Relaxed structures from a DFT study of these cases:
- interstitial N in Al2Lu (Fd-3m)
- interstitial N next to a vacancy of Lu in Al2Lu (Fd-3m)
- interstitial N next to a vacancy of Al in Al2Lu (Fd-3m)

They can include metastable forms and reference structures, such as a clean host or a free molecule. Learned potentials proposed many of the starting structures, and made any amorphous part.

A periodic cell (Al128Lu64N), relaxed in r2SCAN:
193
Lattice="0 -15.4073 0 -15.4073 0 0 0 0 -15.4073" pbc="T T T"
Al -12.612 -12.612 -14.574
Al -10.499 -10.499 -14.574
Al -6.717 -6.717 -14.454
Al -0.987 -0.987 -14.454
Al -14.485 -14.485 -14.428
Al -6.765 -14.426 -14.445
Al -4.825 -12.514 -14.444
Al -2.879 -10.597 -14.444
Al -0.939 -8.685 -14.445
Al -8.626 -8.626 -14.428
Al -14.426 -6.765 -14.445
Al -12.514 -4.825 -14.444
Al -4.809 -4.809 -14.447
Al -10.597 -2.879 -14.444
Al -2.894 -2.894 -14.447
Al -8.685 -0.939 -14.445
Lu -1.953 -13.495 -13.48
Lu -9.808 -13.303 -13.472
Lu -13.303 -9.808 -13.472
Lu -5.75 -9.616 -13.48
Lu -9.616 -5.75 -13.48
Lu -1.912 -5.792 -13.483
Lu -13.495 -1.953 -13.48
Lu -5.792 -1.912 -13.483
N -11.556 -11.556 -13.441
Al -12.606 -14.519 -12.493
Al -4.835 -14.442 -12.52
Al -14.519 -12.606 -12.493
Al -6.759 -12.51 -12.518
Al -0.945 -10.601 -12.518
Al -8.592 -10.505 -12.493
Al -2.868 -8.669 -12.52
Al -10.505 -8.592 -12.493
Al -12.51 -6.759 -12.518
Al -4.797 -6.732 -12.519
Al -14.442 -4.835 -12.52
Al -6.732 -4.797 -12.519
Al -8.669 -2.868 -12.52
Al -0.971 -2.906 -12.519
Al -2.906 -0.971 -12.519
Al -10.601 -0.945 -12.518
Lu -7.734 -15.377 -11.57
Lu -3.852 -11.556 -11.553
Lu -15.377 -7.734 -11.57
Lu -11.556 -3.852 -11.553
Lu -3.852 -3.852 -11.558
Lu -7.663 -7.663 -11.545
Lu -0.04 -0.04 -11.545
Lu -11.556 -11.556 -11.329
Al -10.607 -14.445 -10.579
Al -2.906 -14.448 -10.59
Al -8.666 -12.504 -10.579
Al -0.978 -12.53 -10.581
Al -14.445 -10.607 -10.579
Al -6.726 -10.581 -10.581
Al -12.504 -8.666 -10.579
Al -4.798 -8.663 -10.59
Al -10.581 -6.726 -10.581
Al -2.875 -6.744 -10.594
Al -8.663 -4.798 -10.59
Al -0.959 -4.829 -10.594
Al -14.448 -2.906 -10.59
Al -6.744 -2.875 -10.594
Al -12.53 -0.978 -10.581
Al -4.829 -0.959 -10.594
Lu -13.51 -13.51 -9.617
Lu -5.785 -13.479 -9.63
Lu -9.601 -9.601 -9.617
Lu -1.919 -9.632 -9.63
Lu -13.479 -5.785 -9.63
Lu -5.767 -5.767 -9.626
Lu -9.632 -1.919 -9.63
Lu -1.937 -1.937 -9.626
Al -0.978 -14.456 -8.66
Al -8.665 -14.446 -8.665
Al -2.897 -12.523 -8.66
Al -4.807 -10.588 -8.66
Al -14.446 -8.665 -8.665
Al -6.726 -8.655 -8.66
Al -8.655 -6.726 -8.66
Al -0.96 -6.744 -8.667
Al -10.588 -4.807 -8.66
Al -2.886 -4.817 -8.669
Al -12.523 -2.897 -8.66
Al -4.817 -2.886 -8.669
Al -14.456 -0.978 -8.66
Al -6.744 -0.96 -8.667
Al -10.576 -12.535 -8.595
Al -12.535 -10.576 -8.595
Lu -0.004 -11.561 -7.699
Lu -7.7 -11.55 -7.699
Lu -11.55 -7.7 -7.699
Lu -3.846 -7.702 -7.703
Lu -0.001 -3.858 -7.703
Lu -7.702 -3.846 -7.703
Lu -11.561 -0.004 -7.699
Lu -3.858 -0.001 -7.703
Al -14.452 -14.452 -6.739
Al -6.741 -14.443 -6.741
Al -12.525 -12.525 -6.726
Al -4.816 -12.517 -6.739
Al -10.586 -10.586 -6.726
Al -2.888 -10.594 -6.739
Al -8.659 -8.659 -6.739
Al -0.962 -8.668 -6.741
Al -14.443 -6.741 -6.741
Al -6.734 -6.734 -6.737
Al -12.517 -4.816 -6.739
Al -4.813 -4.813 -6.741
Al -10.594 -2.888 -6.739
Al -2.891 -2.891 -6.741
Al -8.668 -0.962 -6.741
Al -0.969 -0.969 -6.737
Lu -9.624 -13.487 -5.776
Lu -1.931 -13.485 -5.777
Lu -13.487 -9.624 -5.776
Lu -5.773 -9.626 -5.777
Lu -9.626 -5.773 -5.777
Lu -1.925 -5.778 -5.778
Lu -13.485 -1.931 -5.777
Lu -5.778 -1.925 -5.778
Al -12.523 -14.453 -4.818
Al -4.817 -14.446 -4.815
Al -14.453 -12.523 -4.818
Al -6.735 -12.516 -4.816
Al -8.658 -10.588 -4.818
Al -0.968 -10.595 -4.816
Al -10.588 -8.658 -4.818
Al -2.887 -8.665 -4.815
Al -12.516 -6.735 -4.816
Al -4.81 -6.738 -4.814
Al -14.446 -4.817 -4.815
Al -6.738 -4.81 -4.814
Al -8.665 -2.887 -4.815
Al -0.966 -2.893 -4.814
Al -10.595 -0.968 -4.816
Al -2.893 -0.966 -4.814
Lu -11.556 -11.556 -3.877
Lu -3.852 -11.556 -3.85
Lu -7.697 -7.697 -3.851
Lu -0.003 -7.7 -3.861
Lu -11.556 -3.852 -3.85
Lu -3.852 -3.852 -3.853
Lu -7.7 -0.003 -3.861
Lu -0.007 -0.007 -3.851
Al -10.591 -14.448 -2.901
Al -2.894 -14.446 -2.889
Al -8.663 -12.52 -2.901
Al -0.968 -12.521 -2.889
Al -14.448 -10.591 -2.901
Al -6.736 -10.59 -2.889
Al -12.52 -8.663 -2.901
Al -4.81 -8.665 -2.889
Al -10.59 -6.736 -2.889
Al -2.883 -6.743 -2.889
Al -8.665 -4.81 -2.889
Al -0.961 -4.82 -2.889
Al -14.446 -2.894 -2.889
Al -6.743 -2.883 -2.889
Al -12.521 -0.968 -2.889
Al -4.82 -0.961 -2.889
Lu -13.489 -13.489 -1.953
Lu -9.622 -9.622 -1.953
Lu -5.783 -13.479 -1.925
Lu -1.921 -9.632 -1.925
Lu -13.479 -5.783 -1.925
Lu -5.773 -5.773 -1.926
Lu -9.632 -1.921 -1.925
Lu -1.931 -1.931 -1.926
Al -0.974 -14.451 -0.965
Al -8.673 -14.438 -0.971
Al -10.594 -12.517 -1.037
Al -2.893 -12.521 -0.963
Al -12.517 -10.594 -1.037
Al -4.811 -10.59 -0.963
Al -14.438 -8.673 -0.971
Al -6.73 -8.66 -0.965
Al -0.954 -6.75 -0.963
Al -8.66 -6.73 -0.965
Al -10.59 -4.811 -0.963
Al -2.887 -4.817 -0.963
Al -12.521 -2.893 -0.963
Al -4.817 -2.887 -0.963
Al -14.451 -0.974 -0.965
Al -6.75 -0.954 -0.963
Lu -0.002 -11.562 -0.001
Lu -7.702 -11.549 -0.001
Lu -11.549 -7.702 -0.001
Lu -3.844 -7.703 -0.003
Lu -0.001 -3.859 -0.003
Lu -7.703 -3.844 -0.003
Lu -11.562 -0.002 -0.001
Lu -3.859 -0.001 -0.003

A periodic cell (Al128Lu63N), relaxed in r2SCAN:
192
Lattice="0 -15.4073 0 -15.4073 0 0 0 0 -15.4073" pbc="T T T"
Lu -11.55 -15.404 -15.401
Lu -15.36 -11.536 -15.36
Lu -11.564 -7.727 -15.392
Al -10.474 -10.595 -14.567
Al -14.455 -14.461 -14.455
Al -12.52 -12.572 -14.495
Al -4.801 -12.526 -14.45
Al -8.614 -8.671 -14.497
Al -6.73 -6.736 -14.451
Al -6.744 -14.442 -14.445
Al -2.864 -10.594 -14.444
Al -0.948 -8.662 -14.432
Al -14.445 -6.732 -14.445
Al -12.52 -4.814 -14.444
Al -4.812 -4.813 -14.443
Al -10.589 -2.881 -14.449
Al -2.89 -2.89 -14.443
Al -0.966 -0.968 -14.446
Al -8.671 -0.947 -14.44
Lu -1.931 -13.49 -13.486
Lu -5.737 -9.627 -13.5
Lu -9.627 -5.766 -13.484
Lu -1.916 -5.785 -13.481
Lu -13.491 -1.935 -13.491
Lu -5.778 -1.925 -13.483
Lu -9.706 -13.39 -13.405
Lu -13.117 -9.861 -13.117
Al -8.544 -10.595 -12.637
Al -10.489 -8.569 -12.622
Al -12.538 -14.478 -12.538
Al -4.812 -14.454 -12.523
Al -14.495 -12.572 -12.52
Al -6.723 -12.531 -12.53
Al -0.943 -10.593 -12.507
Al -2.877 -8.667 -12.516
Al -12.521 -6.697 -12.521
Al -4.812 -6.742 -12.519
Al -14.444 -4.814 -12.52
Al -6.74 -4.818 -12.518
Al -8.662 -2.881 -12.522
Al -0.966 -2.891 -12.516
Al -2.889 -0.969 -12.516
Al -10.589 -0.949 -12.522
Lu -7.71 -15.404 -11.561
Lu -3.852 -11.562 -11.556
N -11.556 -9.71 -11.556
Lu -15.392 -7.727 -11.564
Lu -3.852 -3.857 -11.556
Lu -11.556 -3.821 -11.556
Lu -15.401 -15.404 -11.55
Lu -7.719 -7.727 -11.547
Al -10.573 -14.478 -10.573
Al -2.892 -14.454 -10.588
Al -8.616 -12.572 -10.591
Al -0.981 -12.531 -10.581
Al -6.76 -10.593 -10.604
Al -4.827 -8.667 -10.595
Al -10.59 -6.697 -10.59
Al -2.892 -6.742 -10.592
Al -8.667 -4.814 -10.591
Al -0.963 -4.818 -10.593
Al -14.449 -2.881 -10.589
Al -6.737 -2.891 -10.595
Al -4.815 -0.969 -10.595
Al -12.522 -0.949 -10.589
Al -14.567 -10.595 -10.474
Al -12.622 -8.569 -10.489
Lu -9.994 -9.861 -9.994
Lu -13.405 -13.39 -9.706
Lu -5.772 -13.49 -9.625
Lu -1.966 -9.627 -9.611
Lu -13.484 -5.766 -9.627
Lu -5.788 -5.785 -9.63
Lu -9.62 -1.935 -9.62
Lu -1.925 -1.925 -9.628
Al -8.656 -14.461 -8.656
Al -0.96 -14.442 -8.666
Al -2.903 -12.526 -8.661
Al -4.84 -10.594 -8.667
Al -6.756 -8.662 -8.679
Al -8.666 -6.732 -8.666
Al -0.973 -6.736 -8.66
Al -10.591 -4.814 -8.667
Al -2.891 -4.813 -8.668
Al -12.522 -2.881 -8.662
Al -4.813 -2.89 -8.668
Al -6.738 -0.968 -8.665
Al -14.44 -0.947 -8.671
Al -10.591 -12.572 -8.616
Al -14.497 -8.671 -8.614
Al -12.637 -10.595 -8.544
Lu -7.751 -11.536 -7.751
Lu -11.561 -15.404 -7.71
Lu -0.028 -11.569 -7.675
Lu -11.547 -7.727 -7.719
Lu -3.854 -7.697 -7.698
Lu -0.003 -3.853 -7.701
Lu -7.695 -3.838 -7.695
Lu -3.856 -0.004 -7.701
Al -10.604 -10.593 -6.76
Al -8.679 -8.662 -6.756
Al -14.445 -14.442 -6.744
Al -6.741 -14.446 -6.741
Al -12.53 -12.531 -6.723
Al -4.829 -12.517 -6.743
Al -2.906 -10.593 -6.731
Al -0.99 -8.653 -6.714
Al -14.451 -6.736 -6.73
Al -6.747 -6.739 -6.747
Al -12.518 -4.818 -6.74
Al -4.817 -4.813 -6.742
Al -10.595 -2.891 -6.737
Al -2.889 -2.888 -6.741
Al -8.665 -0.968 -6.738
Al -0.961 -0.96 -6.743
Lu -9.625 -13.49 -5.772
Lu -1.933 -13.487 -5.771
Lu -5.795 -9.628 -5.795
Lu -9.63 -5.785 -5.788
Lu -1.933 -5.769 -5.771
Lu -13.483 -1.925 -5.778
Lu -5.775 -1.929 -5.775
Lu -13.5 -9.627 -5.737
Al -12.523 -14.454 -4.812
Al -4.817 -14.443 -4.817
Al -14.45 -12.526 -4.801
Al -6.743 -12.517 -4.829
Al -8.667 -10.594 -4.84
Al -0.973 -10.593 -4.797
Al -10.595 -8.667 -4.827
Al -2.895 -8.665 -4.809
Al -12.519 -6.742 -4.812
Al -4.815 -6.74 -4.815
Al -14.443 -4.813 -4.812
Al -6.742 -4.813 -4.817
Al -8.668 -2.89 -4.813
Al -0.962 -2.888 -4.814
Al -10.595 -0.969 -4.815
Al -2.889 -0.961 -4.815
Lu -11.556 -11.562 -3.852
Lu -3.852 -11.553 -3.852
Lu -7.698 -7.697 -3.854
Lu -11.556 -3.857 -3.852
Lu -3.852 -3.847 -3.852
Lu -7.701 -0.004 -3.856
Lu -0.006 -7.697 -3.849
Lu -0.003 -0.004 -3.847
Al -10.588 -14.454 -2.892
Al -2.887 -14.443 -2.887
Al -8.661 -12.526 -2.903
Al -0.96 -12.517 -2.875
Al -14.444 -10.594 -2.864
Al -6.731 -10.593 -2.906
Al -12.516 -8.667 -2.877
Al -4.809 -8.665 -2.895
Al -10.592 -6.742 -2.892
Al -2.888 -6.74 -2.888
Al -8.668 -4.813 -2.891
Al -0.962 -4.813 -2.887
Al -14.443 -2.89 -2.89
Al -6.741 -2.888 -2.889
Al -12.516 -0.969 -2.889
Al -4.815 -0.961 -2.889
Lu -9.611 -9.627 -1.966
Lu -13.486 -13.49 -1.931
Lu -5.771 -13.487 -1.933
Lu -1.909 -9.628 -1.909
Lu -13.481 -5.785 -1.916
Lu -5.771 -5.769 -1.933
Lu -9.628 -1.925 -1.925
Lu -1.928 -1.929 -1.928
Al -8.666 -14.442 -0.96
Al -0.963 -14.446 -0.963
Al -10.581 -12.531 -0.981
Al -2.875 -12.517 -0.96
Al -4.797 -10.593 -0.973
Al -6.714 -8.653 -0.99
Al -8.66 -6.736 -0.973
Al -0.956 -6.739 -0.956
Al -10.593 -4.818 -0.963
Al -2.887 -4.813 -0.962
Al -12.516 -2.891 -0.966
Al -4.814 -2.888 -0.962
Al -14.446 -0.968 -0.966
Al -6.743 -0.96 -0.961
Al -12.507 -10.593 -0.943
Al -14.432 -8.662 -0.948
Lu -7.675 -11.569 -0.028
Lu -3.849 -7.697 -0.006
Lu -7.701 -3.853 -0.003
Lu -0.009 -3.838 -0.009
Lu -3.847 -0.004 -0.003

A periodic cell (Al127Lu64N), relaxed in r2SCAN:
192
Lattice="0 -15.4073 0 -15.4073 0 0 0 0 -15.4073" pbc="T T T"
Lu -3.834 -15.398 -15.392
Lu -3.848 -7.701 -15.403
Lu -15.394 -3.827 -15.394
Lu -15.306 -11.549 -15.306
Al -12.427 -12.697 -14.55
Al -10.557 -10.607 -14.509
Al -8.664 -8.667 -14.456
Al -14.451 -6.702 -14.451
Al -6.741 -14.447 -14.446
Al -4.82 -12.515 -14.441
Al -2.887 -10.588 -14.435
Al -0.968 -8.66 -14.431
Al -6.736 -6.738 -14.446
Al -12.511 -4.809 -14.447
Al -4.807 -4.809 -14.439
Al -10.582 -2.9 -14.447
Al -2.866 -2.864 -14.443
Al -8.658 -0.972 -14.448
Al -0.921 -0.911 -14.418
N -13.737 -11.656 -13.737
Lu -9.639 -13.498 -13.495
Lu -5.787 -9.628 -13.481
Lu -13.488 -9.521 -13.488
Lu -9.63 -5.784 -13.486
Lu -1.923 -5.769 -13.475
Lu -13.467 -1.958 -13.467
Lu -5.777 -1.923 -13.479
Lu -2.013 -13.478 -13.44
Al -12.55 -14.524 -12.55
Al -4.833 -14.448 -12.507
Al -6.76 -12.522 -12.521
Al -8.683 -10.597 -12.528
Al -10.601 -8.676 -12.532
Al -2.909 -8.652 -12.506
Al -12.512 -6.71 -12.512
Al -4.822 -6.732 -12.511
Al -14.447 -4.809 -12.511
Al -6.741 -4.814 -12.518
Al -8.661 -2.896 -12.518
Al -0.968 -2.886 -12.503
Al -10.591 -0.984 -12.517
Al -2.897 -0.967 -12.502
Al -14.55 -12.697 -12.427
Al -1.06 -10.565 -12.425
Lu -11.672 -11.577 -11.672
Lu -7.712 -7.708 -11.557
Lu -7.709 -0.005 -11.561
Lu -3.895 -11.55 -11.533
Lu -0.022 -7.705 -11.543
Lu -11.55 -3.864 -11.55
Lu -3.856 -3.852 -11.548
Lu -0.04 -0.041 -11.504
Al -10.615 -14.458 -10.615
Al -2.915 -14.449 -10.574
Al -8.695 -12.526 -10.612
Al -1.026 -12.504 -10.556
Al -14.509 -10.607 -10.557
Al -6.766 -10.596 -10.593
Al -12.532 -8.676 -10.601
Al -4.834 -8.663 -10.587
Al -10.595 -6.752 -10.595
Al -2.904 -6.736 -10.579
Al -8.668 -4.821 -10.594
Al -0.97 -4.819 -10.585
Al -14.447 -2.9 -10.582
Al -6.745 -2.896 -10.586
Al -12.517 -0.984 -10.591
Al -4.826 -0.97 -10.586
Lu -9.655 -9.644 -9.655
Lu -13.495 -13.498 -9.639
Lu -5.794 -13.488 -9.624
Lu -1.964 -9.622 -9.589
Lu -13.486 -5.784 -9.63
Lu -5.784 -5.779 -9.626
Lu -9.628 -1.94 -9.628
Lu -1.938 -1.935 -9.611
Al -0.976 -14.453 -8.653
Al -8.678 -14.449 -8.678
Al -10.612 -12.526 -8.695
Al -12.528 -10.597 -8.683
Al -4.834 -10.594 -8.656
Al -14.456 -8.667 -8.664
Al -6.753 -8.669 -8.668
Al -8.67 -6.745 -8.67
Al -0.972 -6.74 -8.657
Al -10.594 -4.821 -8.668
Al -2.893 -4.815 -8.656
Al -12.518 -2.896 -8.661
Al -4.819 -2.891 -8.658
Al -14.448 -0.972 -8.658
Al -6.748 -0.968 -8.668
Al -2.918 -12.527 -8.638
Lu -7.716 -11.558 -7.716
Lu -0.011 -11.561 -7.688
Lu -11.557 -7.708 -7.712
Lu -3.861 -7.7 -7.693
Lu -7.703 -3.855 -7.703
Lu -0.001 -3.854 -7.694
Lu -11.561 -0.005 -7.709
Lu -3.857 -0.002 -7.692
Al -12.521 -12.522 -6.76
Al -10.593 -10.596 -6.766
Al -8.668 -8.669 -6.753
Al -14.446 -14.447 -6.741
Al -6.74 -14.447 -6.74
Al -4.818 -12.521 -6.73
Al -2.901 -10.59 -6.724
Al -0.965 -8.667 -6.731
Al -14.446 -6.738 -6.736
Al -6.742 -6.742 -6.742
Al -12.518 -4.814 -6.741
Al -4.814 -4.816 -6.735
Al -10.586 -2.896 -6.745
Al -2.889 -2.888 -6.726
Al -8.668 -0.968 -6.748
Al -0.964 -0.964 -6.728
Lu -9.624 -13.488 -5.794
Lu -1.92 -13.483 -5.771
Lu -13.481 -9.628 -5.787
Lu -5.777 -9.631 -5.777
Lu -9.626 -5.779 -5.784
Lu -1.924 -5.776 -5.77
Lu -13.479 -1.923 -5.777
Lu -5.773 -1.929 -5.773
Al -12.507 -14.448 -4.833
Al -4.804 -14.442 -4.804
Al -14.441 -12.515 -4.82
Al -6.73 -12.521 -4.818
Al -8.656 -10.594 -4.834
Al -0.963 -10.592 -4.804
Al -10.587 -8.663 -4.834
Al -2.884 -8.665 -4.803
Al -12.511 -6.732 -4.822
Al -4.811 -6.74 -4.811
Al -14.439 -4.809 -4.807
Al -6.735 -4.816 -4.814
Al -8.658 -2.891 -4.819
Al -0.956 -2.884 -4.802
Al -10.586 -0.97 -4.826
Al -2.878 -0.959 -4.798
Lu -11.533 -11.55 -3.895
Lu -7.693 -7.7 -3.861
Lu -11.548 -3.852 -3.856
Lu -7.692 -0.002 -3.857
Lu -15.392 -15.398 -3.834
Lu -3.839 -11.553 -3.839
Lu -15.403 -7.701 -3.848
Lu -3.845 -3.851 -3.845
Al -10.574 -14.449 -2.915
Al -2.853 -14.444 -2.853
Al -8.638 -12.527 -2.918
Al -0.947 -12.509 -2.874
Al -14.435 -10.588 -2.887
Al -6.724 -10.59 -2.901
Al -12.506 -8.652 -2.909
Al -4.803 -8.665 -2.884
Al -10.579 -6.736 -2.904
Al -2.882 -6.734 -2.882
Al -8.656 -4.815 -2.893
Al -0.952 -4.808 -2.878
Al -14.443 -2.864 -2.866
Al -6.726 -2.888 -2.889
Al -12.502 -0.967 -2.897
Al -4.798 -0.959 -2.878
Lu -13.44 -13.478 -2.013
Lu -9.589 -9.622 -1.964
Lu -5.771 -13.483 -1.92
Lu -1.908 -9.632 -1.908
Lu -13.475 -5.769 -1.923
Lu -5.77 -5.776 -1.924
Lu -9.611 -1.935 -1.938
Lu -1.916 -1.922 -1.916
Al -12.425 -10.565 -1.06
Al -8.653 -14.453 -0.976
Al -10.556 -12.504 -1.026
Al -4.804 -10.592 -0.963
Al -14.431 -8.66 -0.968
Al -6.731 -8.667 -0.965
Al -8.657 -6.74 -0.972
Al -0.959 -6.736 -0.959
Al -10.585 -4.819 -0.97
Al -2.878 -4.808 -0.952
Al -12.503 -2.886 -0.968
Al -4.802 -2.884 -0.956
Al -6.728 -0.964 -0.964
Al -0.889 -14.399 -0.889
Al -2.874 -12.509 -0.947
Al -14.418 -0.911 -0.921
Lu -7.688 -11.561 -0.011
Lu -11.543 -7.705 -0.022
Lu -7.694 -3.854 -0.001
Lu -11.504 -0.041 -0.04
